Simulation summary

transition-state theory on rev-vdW-DF2//r2SCAN+rVV10 predicts that MoO2Cl2 adsorbed on a full inhibitor layer of butanoic acid (bound by nPrCOOH + OH* → C4H7O2* + H2O; 3.4 per nm²) on OH-terminated amorphous SiO2 (4.1 OH nm⁻²) (10 Pa gas pressure, 1.45 nm² cell) (remark: not checked against measurements; one patch of a glass that a learned potential made; the slab has a lower form; with estimated vibrations) has a log10(equilibrium coverage) of the molecularly adsorbed species at 400 °C, as a fraction of sites and with reactions neglected of -9.2.

r2SCAN with semicore states gives a Zn atom (bonded to 5 O at 1.95 to 2.35 Å) in a-InGaZnO4 at a low density of 4.75 g/cm³ (pristine structure from quench run 6) (remark: such values missed their lab check; a learned potential made the glass) a QCC C_Q for Zn-67 of -21.7 MHz.

optB88-vdW//rev-vdW-DF2 predicts that CHNH2* → CNH2* + H* on Ru(10-11) (remark: the same calculation in rev-vdW-DF2 missed its lab check) has an intrinsic activation energy of the surface step, from the adsorbed reactant of 0.49 eV.

r2SCAN+rVV10 gives wz-AlN:Ca,Hf with 8.33% Ca and 8.33% Hf as percentages of all cation sites ((0001)-oriented film at -3% biaxial strain, single Al40Ca4Hf4N48 special quasirandom structure) (remark: this method missed its lab check) a thickness-mode electromechanical coupling coefficient kt² of 3.3 %.